Simulation summary

Formula  Symmetry  Theory  Density [g/cm³]  Energy above competing phases [meV/atom]  Cohesive energy [eV/atom]  experimental value
PbCrO4  I41/amd  r2SCAN+rVV10  5.83  18  4.82  PbCrO4 (P21/c): cohesive energy = 2519.2 kJ/mol (298.15 K, atomisation enthalpy at 298 K); PbCrO4 (crocoite, P21/c): density = 6.12 g/cm³